Calculated properties

Ba2 Cr2 Cs1 H11 [I4/mmm, tetragonal] was studied in DFT-r2SCAN, where its volume equals 15.7 Å³/atom.
Within DFT-r2SCAN, B6 Ca3 Ir8 [Fmmm, orthorhombic] is found to have a mean Bader charge (Ca) of 1.43 e, a mean Bader charge (Ir) of -0.60 e and a mean Bader charge (B) of 0.08 e.